Simulation summary

Compound & Symmetry & System & Functional & Mean outward relaxation of the nearest neighbours around the defect [Å] & Displacement d$_{max}$ of the most displaced host atom [Å] \\
\hline
indium gallium aluminum phosphide (In$_4$GaAlP$_6$) & P3m1 & neutral indium vacancy defect (Vac$_{\mathrm{In}}$) (site 1 of 4), cell size N$_{atoms}$ = 48 & DFT (r2SCAN) & -0.226 & 0.270 \\
orthorhombic ordered In$_{0.25}$Al$_{0.75}$P$_{0.5}$As$_{0.5}$ & Amm2 & neutral As vacancy (next to 4 Al), 32-atom host supercell & DFT (r2SCAN) & -0.054 & 0.447 \\